Computed values

zinc-blende CdS (space group #216), C<sub>S</sub>, 1 of 16 replaced by DFT (LDA) → net spin moment of the cell 2 μB, largest spin moment on one atom 1.013 μB
In4Al3P3As4 (space group Cm), Hg substituting for Al (site 2 of 3), 1 in 9 by GAM (remark: doubtful: the moment doesn't fit the electron count, so bands are partly filled on this k-mesh) → net spin moment of the cell 0.502 μB, largest spin moment on one atom 0.067 μB
Sr3Ga3Ge2TaO14 (space group P321), In substituting for Ge, 1 in 4 by r2SCAN+rVV10 → net spin moment of the cell 1 μB, largest spin moment on one atom 0.326 μB
rhombohedral Mg<sub>2</sub>Ga<sub>3</sub>AlO<sub>8</sub> (magnesium gallium aluminum oxide) (space group #160), neutral Mg<sub>Ga</sub>, 28-atom supercell by r2SCAN+rVV10 → net spin moment of the cell 1 μB, largest spin moment on one atom 0.308 μB
monoclinic Ba<sub>2</sub>SrPbSe<sub>4</sub> (barium strontium lead selenide) (space group #10), neutral V<sub>Ba</sub> (site 2 of 2), 32-atom supercell by DFT-PBEsol (remark: doubtful) → net spin moment of the cell 0.277 μB, largest spin moment on one atom 0.037 μB
3R-CuInO<sub>2</sub>, Ca<sub>In</sub>, 1 of 7 replaced by optB86b-vdW (remark: doubtful) → net spin moment of the cell 0.000 μB, largest spin moment on one atom 0.000 μB
tetragonal KMnCl<sub>3</sub> (potassium manganese chloride) (space group #140), Br<sub>Cl</sub> (2-fold site), 1 of 24 replaced by mBEEF → net spin moment of the cell 0.000 μB, largest spin moment on one atom 4.543 μB
triclinic Cd<sub>3</sub>Hg<sub>2</sub>Se<sub>4</sub>Te (space group #1), Cu<sub>Hg</sub> (next to 2 Se and 2 Te), 1 of 6 replaced by B3LYP (remark: doubtful) → net spin moment of the cell 0.003 μB, largest spin moment on one atom 0.001 μB
tetragonal Ga<sub>2</sub>Te<sub>5</sub> (gallium telluride) (space group #87), Mo<sub>Te</sub> (4-fold site), 1 of 20 replaced by DFT-r2SCAN → net spin moment of the cell 4 μB, largest spin moment on one atom 3.282 μB
Rb2LiCrBr6 (space group P-3m1), Na substituting for Rb, 1 in 6 by DFT-PBEsol → net spin moment of the cell 9 μB, largest spin moment on one atom 2.854 μB
Ti2PtNiGe2 (space group P-4m2), neutral Ge-on-Ni antisite, 24-atom cell by DFT-PBEsol (remark: doubtful: the moment doesn't fit the electron count, so bands are partly filled on this k-mesh) → net spin moment of the cell 1.033 μB, largest spin moment on one atom 0.150 μB
tetragonal MnSn<sub>4</sub>Te<sub>5</sub> (manganese tin telluride) (space group #79), neutral V<sub>Te</sub> (next to 2 Mn and 4 Sn), 30-atom supercell by DFT-r2SCAN (remark: not the ground state; doubtful: the moment doesn't fit the electron count, so bands are partly filled on this k-mesh) → net spin moment of the cell 13.67 μB, largest spin moment on one atom 4.373 μB